Calculated properties

Q: What does r2SCAN+rVV10 give for the reaction Si-O + HCl → Si-Cl + H-O of one molecule with one Si-O bond in compacted SiO2 glass (at one 1.65 Å bond picked for a low product, with the attacked Si bonded to 4 O, and the leaving O to 2 Si at an angle of 123° to the bond) (remark: this method missed its lab check on reaction energies; the glass is a bond-switching model)?
A: The Gibbs free energy of reaction at 25 °C with each gas at 1 bar is 0.26 eV, the Gibbs free energy of reaction at 400 °C with each gas at 1 bar is 0.81 eV and the Gibbs free energy of reaction at 900 °C with each gas at 1 bar is 1.51 eV.

Task: estimate the DD-RSH-CAM result for Zn-site vanadium in ZnMgSe2 (P-4m2) (an ordered alloy).
Answer: shortest V–Se bond length, q = +1 2.44 Å, V off-site displacement, q = +1 0.00 Å, shortest V–Se bond length, q = 0 2.57 Å and V off-site displacement, q = 0 0.13 Å

Q: What does PBEsol at r2SCAN's lattice give for the Ge-Al pair (GeLa–AlLa) in hexagonal La2O3 (charge -3, at a 4-fold site of O, C1 symmetry, local vibrational mode: the 3rd highest of 4) (remark: its lab check passed, but had no case like this)?
A: The harmonic vibrational frequency is 636 cm⁻¹.

Task: estimate the PBEsol on r2SCAN+rVV10 geometries result for a shorted capacitor of wurtzite Al0.67Sc0.33N (0001) between Ti-ended TiN(111) electrodes (8 cation planes thick, ordered alloy with zigzag chains of the rarer cation, rock-salt TiN strained to fit the film, abrupt single-domain model, with Sc in place of all the outermost cations at its top interface, polarized away from the top interface) (remark: the same calculation in HSE06 missed its lab check; the electrode is strained by up to 5.6%; carriers spilled into the film in r2SCAN+rVV10, so barriers and fields reflect a pinned band edge, not the interface).
Answer: E_C − E_F at the interface that the polarisation points away from -0.59 eV, electron injection barrier at the electrode to which the polarization points 1.62 eV, Schottky barrier for holes Φ_Bp (P away from the contact) 3.65 eV and hole barrier height for polarization directed toward the interface 1.44 eV

Task: estimate the rev-vdW-DF2 result for the band of the C-C stretch of CH bonded to two C and Ru (the lower in wavenumber of 2 such; one mode per cell) at the reacting site after the step RuCp2 → Ru(C5H5)* + C5H5* on W(110) (clean) (1.1 nm² cell) (remark: such values missed their lab check in r2SCAN+rVV10; the product may have lower forms).
Answer: harmonic frequency 1106 cm⁻¹

Task: estimate the optB88-vdW//rev-vdW-DF2 result for the reaction CH3CH2OH* → CH3CH2O* + H* on Mo(110) precovered with 2.3 (EtCp) per nm² (1.75 nm² cell) (remark: the same calculation in rev-vdW-DF2 missed its lab check on clean surfaces' barriers; it binds differently on the clean surface; the clean surface's cell may differ in width).
Answer: TS energy shift, covered minus clean surface, gas-referenced 0.25 eV

Q: What does r2SCAN on HSE06 geometries give for the vacancy-Sb pair (VGe–SbGe) in Ge (at the measured lattice, charge -1, spin 1, about C3v symmetry, nucleus: Ge with 4 Ge at 2.45 to 2.50 Å, 2.5 Å from the atom with the most spin, mean of 6 alike) (remark: the ground state is unsure; probably depends on the cell's size)?
A: The ∫(ρ↑ − ρ↓) dV over the atom's Voronoi cell is 0.052 electrons.

Task: estimate the HSE06 on r2SCAN geometries result for an O atom (bonded to 1 In and 3 Zn; 3.93 Å from the defect) at an O vacancy (charge +2; the missing O was bonded to 2 In and 2 Zn; nearest metals Zn at 2.2 Å, In at 2.5 Å, In at 2.6 Å, Zn at 2.7 Å and Zn at 3.1 Å) in amorphous ternary oxide containing indium and zinc in a mole ratio of 1 to 2 (remark: such values missed their lab check; a learned potential made the glass).
Answer: electric quadrupole coupling constant C_Q of the O-17 nucleus 2.99 MHz

Q: What does LAK on r2SCAN geometries give for a Ga atom (bonded to 4 O; 3.85 Å from the defect) (the higher in coupling of 2 such) at an O vacancy holding two H (charge +2; as one H on metal and a hydroxyl; the missing O was bonded to 2 Ga and 1 Zn; nearest metals Zn at 1.7 Å, Ga at 1.8 Å, Ga at 3.0 Å, Ga at 3.1 Å and Ga at 3.6 Å) in amorphous Ga-Zn oxide (Ga:Zn = 1:1) (remark: such values missed their lab check; a learned potential made the glass; includes a lasting rearrangement of the glass)?
A: The ⁷¹Ga C_Q is 10.7 MHz.

Q: What does r²SCAN give for S on N's site next to a vacancy of N in wurtzite GaN (P63mc) (charge 0, Cs symmetry, atom: the defect's S, with 4 Ga as neighbours) (remark: the structure may be metastable in r2SCAN)?
A: The single-atom spring constant k_max along the stiffest direction with all other atoms clamped is 15.2 eV/Å², the second-largest eigenvalue of the single-atom Hessian (all other atoms frozen) is 14.6 eV/Å² and the on-site force constant along the softest direction (all other atoms fixed) is 12.8 eV/Å².

Task: estimate the r2SCAN on r2SCAN+rVV10 geometries result for a surface Hf atom (bonded to 6 O, and to N of the adsorbate; 0.9 Å below the adsorbate-free surface's top heavy atom; one of 3 alike) beside the adsorbed product of the step Zr(NMe2)4 → Zr(NMe2)3* + NMe2* on clean monoclinic HfO2(-111) surface (coverage 0.76 per nm²) (remark: the product may have lower forms).
Answer: Hf Bader charge (ground state) 2.61 e, Hf Bader charge (core-hole state, incl. hole charge) 2.72 e and peak-to-peak variation of the initial-state hafnium 4f7/2 shift among like atoms 0.28 eV

Q: What does ωB97X-D3(BJ) give for the gas-phase protolysis MnCp2 + CH3OH → Mn(CH3O)Cp + CpH (remark: a ground state's spin is unsure)?
A: The entropy of reaction at 298 K and 1 bar is 30.2 J/(mol K) and the zero-point vibrational energy contribution to the heat of reaction is -1.3 kJ/mol.

Q: What does optB88-vdW//rev-vdW-DF2 give for the reaction CCHCH2CHCCH2CH2CO* → CCHCH2CHCCHCH2CO* + H* on Pt(111) (remark: the same calculation in rev-vdW-DF2 missed its lab check)?
A: The activation energy (E_a) relative to the adsorbed reactant state is 1.14 eV.

Q: What does r²SCAN give for the recoil ejection of H from the surface of HF-modified H:Si0.5Ge0.5(100)-(2×1) (4.9 added HF/nm², originally one H per dimer atom) (kick along the outward normal to the H atom, which has 1 H-Ge bond to the surface and lies 0.91 Å below the highest atom, 1.22 nm² cell at 0 K) (remark: not checked against measurements)?
A: The vertical dissociation energy for removing a neutral hydrogen atom at fixed geometry is 3.42 eV.

Q: What does DLPNO-CCSD(T)/CBS//B3LYP-D4 plus ωB97M-V/SMD solvation give for Si-Si bond oxidation by H2O2 in water (silicon cluster model SiH2(SiH3)-SiH3) (2 further explicit waters, etchant at 1 mol/L, multistep oxidation) (remark: this method missed its lab check)?
A: The Gibbs free energy barrier at 25 °C (largest rise from the reactants or any preceding minimum) is 129.1 kJ/mol and the lg(k/s⁻¹) per bond from Eyring theory at 25 °C and c(etchant) = 1 mol/L is -9.8.

Task: estimate the r²SCAN result for a Ga atom (bonded to 4 O; 3.50 Å from the defect) at an O vacancy (charge +2; the missing O was bonded to 1 Ga and 3 Zn; nearest metals Zn at 2.0 Å, Zn at 2.1 Å, Zn at 2.1 Å, Ga at 2.5 Å and Zn at 3.2 Å) in amorphous In-Ga-Zn-O (In:Ga:Zn = 1:3:6) (remark: such values missed their lab check; a learned potential made the glass).
Answer: ⁷¹Ga C_Q 13.4 MHz and electric-field-gradient (EFG) asymmetry η 0.56

Task: estimate the RPBE on r2SCAN geometries result for dissolved Si in Ru2Al3 (I4/mmm) (rich limits set by the pure elements or spontaneous vacancies, ignoring other compounds) (remark: the same calculation in r2SCAN missed its lab check).
Answer: equilibrium activation energy for diffusion by the Al vacancy mechanism, relative to its most stable site (Ru-rich limit) 2.83 eV and Al-rich equilibrium activation enthalpy of diffusion via V_Al, with its most stable site as the zero of energy 3.95 eV

Q: What does HSE give for Zr-site Mn (MnZr) in monoclinic ZrO2 (P21/c) (charge +2, spin 1/2, about C1 symmetry, nucleus: Mn with 6 O at 1.84 to 2.00 Å, part of the defect and with the most spin) (remark: the ground state is unsure; may be spin-contaminated)?
A: The ∫(ρ↑ − ρ↓) dV over the atom's Voronoi cell is 3.013 electrons, the s-orbital spin population in the atom's PAW sphere is 0.020 electrons, the atomic p spin population ρ_p (PAW sphere) is 0.035 electrons and the d-projected spin magnetization within the atom's PAW sphere is 2.963 electrons.

Q: What does RPBE//rev-vdW-DF2 give for the dissociation of adsorbed cyclo[CH(O)CHCHCHCH] into adsorbed Cp and O on Cu(111)?
A: The activation energy (E_a) relative to the adsorbed reactant state is 0.35 eV.

Task: estimate the HSE06 on r2SCAN geometries result for an O atom (bonded to 1 In and 2 Ga; 3.03 Å from the defect) at interstitial H (charge +1; as a hydroxyl; nearest metals Ga at 2.5 Å, Ga at 2.6 Å, In at 2.8 Å, Ga at 2.8 Å and In at 2.9 Å) in amorphous ternary oxide containing indium and gallium in a mole ratio of 1 to 5 (remark: such values missed their lab check; a learned potential made the glass).
Answer: electric quadrupole coupling constant C_Q of the O-17 nucleus 5.69 MHz

Q: What does r²SCAN give for ZnS (F-43m) (in shear on (111) along [11-2], other stresses relaxed) (remark: on a k-mesh that may miss the band edges)?
A: The computed band gap at 38.5% shear strain is 1.52 eV, the computed band gap at 42% shear strain is 1.31 eV, the computed band gap at 45.5% shear strain is 1.11 eV, the computed band gap at 49% shear strain is 0.92 eV, the computed band gap at 52.5% shear strain is 0.74 eV and the computed band gap at 56% shear strain is 0.58 eV.

Task: estimate the HISS result for S-decorated O vacancy near the interface of amorphous Al2O3 on amorphous InGaZn4O7 (0.1 Å into the amorphous Al2O3 from interface 1) (remark: one site in one model; the defect moves or rebonds away from this site; its depth differs with its charge; the same calculation in HSE06 missed its lab check).
Answer: thermodynamic charge-state transition energy (+6/+2) measured from the valence band top of amorphous InGaZn4O7 1.42 eV

Task: estimate the r²SCAN result for B on Si's site next to O on C's site in 4H-SiC (P63mc) (4H polytype, charge 0, Cs symmetry, local vibrational mode: the only one, mostly of atoms other than the defect's B and O, in a phonon gap) (remark: its lab check passed, but had no case like this).
Answer: harmonic vibrational frequency shift on substituting ¹⁰B for the defect's ¹¹B 1.6 cm⁻¹

Task: estimate the DD-PBE0 on HSE06 geometries result for the Ge-Au pair (GeSi–AuSi) in Si (charge 0, spin 3/2, about C3v symmetry, nucleus: Si with 4 Si at 2.35 to 2.36 Å, 6.02 Å from the atom with the most spin, mean of 3 alike) (remark: the ground state is unsure; the isotropic part lacks core polarization).
Answer: Si-29 contact hyperfine constant -6.68 MHz and ²⁹Si anisotropic hyperfine parameter b (with A∥ = a + 2b) -1.46 MHz

Q: What does PBEsol on rescaled r2SCAN geometries give for a freestanding (10-11) thin film (t = 1.13 nm) of NbSi2 (P6222) (29 atomic layers, both faces Si-terminated and cut 0.67 Å above the next Si layer, 300 K, current along [1-210]) (remark: not checked against measurements; partly reconstructed from the ideal cut)?
A: The width-normalized ballistic conductance is 2.35 G₀/nm, the ballistic conductance per unit area is 0.161 ×10¹⁵ S/m², the ballistic conductance per area normalized to the bulk value is 0.448 and the σ/σ_bulk in the constant relaxation time approximation with τ = τ_bulk is 0.227.

Q: What does r2SCAN with semicore states give for an O atom (bonded to 4 Zn at 1.97 to 2.14 Å) in amorphous ternary oxide containing gallium and zinc in a mole ratio of 1 to 5 (defect-free, quenched sample 5) (remark: such values missed their lab check; a learned potential made the glass)?
A: The electric quadrupole coupling constant C_Q of the O-17 nucleus is -1.73 MHz.

Q: What does r2SCAN+rVV10 give for chlorine-modified amorphous Al2O3 (bare starting surface, 5.4 substitutions/nm², each replacing one O with 2 Cl) (1.11 nm² cell) (remark: a rebuilt layer, which a real surface needn't reach; one patch of a glass that a learned potential made)?
A: The change in the vacuum level from the unmodified surface, with potentials aligned deep in the slab is 1.57 eV.

Q: What does PBEsol on rescaled r2SCAN geometries give for an extra C atom in amorphous Ti47N33O20 (mean over cells, without zero-point energy) (remark: not checked against measurements; a site's energy may be too low, if the glass itself settled; a most stable site has a host atom moved to another place, and a lower one may have been missed; an unconverged hop may be higher; the chain of hops may not join up in DFT; for H in metallic glasses such barriers are mostly above the measured ones; a learned potential made the glass)?
A: The activation energy for diffusion is 4.47 eV.

Task: estimate the r2SCAN+rVV10 result for one P atom on free-standing monolayer 1H-MoS2 with two S vacancies, one in each face and as close as they can be (where it lands).
Answer: distance to the membrane center plane 1.46 Å, Bader charge on P -0.49 e, local magnetic moment of P (PAW sphere) 0.17 μB, d_min(guest P–sheet Mo) 2.34 Å, greatest distance by which a membrane atom is displaced 0.23 Å and total spin magnetic moment 1 μB

Task: estimate the HSE06 on r2SCAN geometries result for InAlP2 (space group P-4m2) with 12.5% of the Al atoms replaced by Zn (1.4×10²¹ cm⁻³) (ordered alloy, periodic array of neutral dopants, at the undoped r2SCAN lattice, no spin-orbit coupling) (remark: not checked against measurements).
Answer: doping-induced valence band edge shift (aligned at the host cores) 0.146 eV, remaining spectral weight at the top of the valence band 96 %, percentage contribution of zinc to the valence band maximum (VBM) 2.1 %, change in CBM energy due to doping, with the host atom cores as reference 0.115 eV, unfolded spectral weight of the conduction band minimum 98 % and atom-projected weight of Zn at the conduction band edge E_C 1.8 %

Task: estimate the ωB97X-D3(BJ) result for the gas-phase protolysis Sc(Me-amd)Cp2 + HCl → ScCp2Cl + HMe-amd (HMe-amd: N,N'-dimethylacetamidine, Me-amd: N,N'-dimethylacetamidinate).
Answer: ΔS_TS (298 K, 1 bar, singlet, step 1 of 2, vs. separated reactants) -173.3 J/(mol K) and change in zero-point energy from the free reactants to the transition state of step 1 of 2 on the singlet surface 5.4 kJ/mol

Task: estimate the r²SCAN result for an O atom (bonded to 4 In; 3.44 Å from the defect) at an O vacancy holding one H (charge -1; as H on metal; the missing O was bonded to 4 In; nearest metals In at 1.7 Å, In at 2.4 Å, In at 2.5 Å, In at 2.5 Å and Zn at 2.8 Å) in amorphous ternary oxide containing indium and zinc in a mole ratio of 2 to 1 (remark: such values missed their lab check; a learned potential made the glass; it may ionize in a larger cell; metals trap two of the electrons, and in HSE06 such forms are almost never as stable as charge +1; includes a lasting rearrangement of the glass).
Answer: electric quadrupole coupling constant C_Q of the O-17 nucleus -2.43 MHz and electric-field-gradient (EFG) asymmetry η 0.64